Computed values

With r2SCAN+rVV10, we obtain for the reaction O-H* + O-Sn(iPr)(NMe2)2* → (O)2Sn(iPr)(NMe2)* + HNMe2 (later ligand exchange; following O-H* + Sn(iPr)(NMe2)3 → O-Sn(iPr)(NMe2)2* + HNMe2; the grafted Sn is bonded to one O of the surface) on a-SiO2 slab with a surface OH concentration of 4.1 per nm² (1.45 nm² supercell) (remark: this method missed its lab check on barriers; may be largely strain; one patch of a glass that a learned potential made) a reaction barrier of 0.28 eV, a reverse activation energy relative to the adsorbed products of 0.51 eV and an overall kinetic barrier (largest E_later − E_earlier over all pairs of states, counting desorption) of 0.87 eV.